DFT results

Crystal & System & Theory & Remark & Result \\
\hline
gas-phase oxidative addition Pt(acac)2 + CH3CH2I → Pt(C2H5)(acac)2I & acac: acetylacetonate & ωB97X-D3(BJ) & - & entropy of the singlet transition state relative to the separated reactants at 298 K and 1 bar -156.0 J/(mol K); ZPE contribution to ΔH‡ relative to the separated reactants on the singlet surface -5.5 kJ/mol \\
gas-phase reaction GaMe2(iPr) → GaHMe2 + propene & - & PBE0-D3(BJ) & the same calculation in ωB97M-V missed its lab check & activation entropy ΔS‡ at T = 298 K and p = 1 bar for a single step -18 J/(mol K) \\
MoI4 + CH3CH(CH3)OH → Mo(CH3CH(CH3)O)I3 + HI (protonolysis, gas phase) & - & ωB97X-D3(BJ) & - & ΔS‡(298 K, 1 bar) from separated reactants on the triplet surface -170.3 J/(mol K); zero-point vibrational energy (ZPVE) contribution to the enthalpy of activation from the isolated reactants on the triplet surface -12.9 kJ/mol \\
gas-phase formation of WH2(CH3)4 and SiH3CH3 from WH(CH3)5 and SiH4 via ligand exchange & - & ωB97X-D3(BJ) & - & entropy of the singlet transition state relative to the separated reactants at 298 K and 1 bar -176.2 J/(mol K); ZPE contribution to ΔH‡ relative to the separated reactants on the singlet surface 18.9 kJ/mol \\